Computed values

With PET-OMATPES (a learned potential, grain ang: 20, relaxed ang: 14), we obtain for the cobalt Σ11(113) boundary hosting nitrogen in interstitial void no. 1 an E_seg per defect of -0.174 eV, a grain boundary energy of 0.298 J/m^2 and an excess volume per unit grain boundary area of 0.434 angstrom.
With PET-MAD (a learned potential, unrelaxed), we obtain for boron incorporated in the film on the silicon site surrounded by 3 titanium and 4 silicon atoms (site 2) in sample 10 of silicon contacted with amorphous Ti0.50Si0.50 a segregation energy E_seg from the bulk of -0.0316 eV.
Calculations on a-Ti0.50Si0.50/Si interface model 3 with In_Si in plane 4 (site 4, 4 Si in the first shell) with PET-MAD (a learned potential, unrelaxed) yield a segregation energy E_seg from the bulk of -0.333 eV.
Calculations on the C_Si defect coordinated to 1 Ni and 3 Si at site 3 in plane 1 of Si/a-Ni0.50Si0.50 junction sample 3 with a tunnelling model on r2SCAN (VASP, relaxed) yield a log₁₀ of the contact resistance-area product in Ω·cm² of -8.78.